First-principles data

Q: What does PBEsol give for Sn at the Σ7 (321)[-111] symmetric tilt grain boundary in fcc Au (one solute atom per 0.95 nm²) (remark: the same calculation in r2SCAN missed its lab check)?
A: The segregation energy at the most stable site, relative to a substitutional site in bulk Au (negative = favorable segregation) is -0.52 eV.